r2SCAN+rVV10 predicts that AgZnBi (C2/m) has an E_exf (unrelaxed layer) of 42.8 meV/Å², an interlayer spacing in the crystal of 7.20 angstrom and a d_min (interlayer, atom to atom) of 3.54 angstrom.

DFT-r2SCAN predicts that a neutral Ba monovacancy in Ba3Al2Sn2 (Immm) (4j site at (0.5, 0, 0.18), Ba-rich conditions) has a formation energy before relaxation of 2.53 eV.